Simulation summary

HISS gives an Al dangling bond (backed by three N) with added OH near the interface of Si3N4 on the polar faces of Al0.25Ga0.75N (0.7 Å into the Al0.25Ga0.75N from interface 1, the metal face, (0001), of Al0.25Ga0.75N against Si3N4) (remark: one site in one model; shallow levels aren't counted; a lower structure may be missing; its depth differs with its charge) a q (E_VBM ≤ E_F ≤ E_CBM, Al0.25Ga0.75N) of 0.00 e.